1. Ba8Sb5Te (I-4, tetragonal), neutral N_i, pure-element reservoirs, 28-atom supercell: r²SCAN formation enthalpy 1.27 eV
2. Ni3Pd3FeMn (P4mm, tetragonal), neutral Fe_Ni (next to 2 Fe, 2 Mn, 6 Ni and 2 Pd), pure-element reservoirs, 32-atom supercell: r²SCAN formation enthalpy 0.19 eV
3. ordered Hf0.75Zr0.25O2 (C2/m, monoclinic), neutral V_O (site 3 of 3), pure-element reservoirs, 36-atom supercell: HSE (remark: doubtful: two programs disagree under PBEsol) formation enthalpy 6.99 eV
4. ordered Mg0.5Zn0.5O (P6_3mc, hexagonal), neutral Cu_i, pure-element reservoirs, 32-atom supercell: HSE (remark: doubtful: it includes the strain energy of another functional's geometry) formation enthalpy 4.57 eV
5. MgPt2Ga (P63/mmc), neutral Pt interstitial, 32-atom cell, from the pure elements: OFR2 (remark: doubtful: it includes the strain energy of another functional's geometry) formation enthalpy -0.95 eV
6. Lu2GeSiO7 (Cm, monoclinic), neutral V_Lu, pure-element reservoirs, 33-atom supercell: MACE-MPA-0 (machine-learned potential) formation enthalpy 14.15 eV
7. Ti4GeC2P (P-6m2, hexagonal), neutral V_Ti (site 2 of 2), pure-element reservoirs, 32-atom supercell: BEEF-vdW (remark: doubtful: it includes the strain energy of another functional's geometry) formation enthalpy 4.82 eV
8. Ti2Nb2CN3 (P4/mmm), neutral Nb-on-Ti antisite (next to 6 N), 32-atom cell, from the pure elements: GGA-PBEsol formation enthalpy 1.44 eV
9. HfNb2VN4 (P3m1), neutral N vacancy (next to 3 Hf and 3 Nb), 32-atom cell, from the pure elements: r²SCAN (remark: doubtful) formation enthalpy 3.53 eV
10. In2Ni6C (P4/mmm, tetragonal), neutral N_i, pure-element reservoirs, 36-atom supercell: vdW-DF-cx (remark: doubtful: it includes the strain energy of another functional's geometry) formation enthalpy 1.93 eV
11. Zr3Mg (Pmmn, orthorhombic), neutral Mg_i, supercell size: 32 atoms, chemical potential limit: Mg-rich: r2SCAN-L (remark: doubtful: it includes the strain energy of another functional's geometry) formation enthalpy 3.18 eV
12. CoRuSc6 (I4/mmm, tetragonal), neutral V_Sc (4-fold site), pure-element reservoirs, 32-atom supercell: vdW-DF2 (remark: doubtful: it includes the strain energy of another functional's geometry) formation enthalpy 1.61 eV